Computed values

Within DFT-LDA, P incorporated on the O sublattice (P<sub>O</sub>) (5-fold site) in Sr2PbO4-type Cd<sub>2</sub>SnO<sub>4</sub> (on 1 of 16 sublattice sites) (remark: doubtful) is found to have a net spin moment of the cell of 0.498 μB and a largest spin moment on one atom of 0.171 μB.

Bi substituting for Mn in Li2MnSiO4 (space group Pmn21) (1 in 4) was studied in r2SCAN+rVV10, where its net spin moment of the cell equals 16 μB and its largest spin moment on one atom equals 4.244 μB.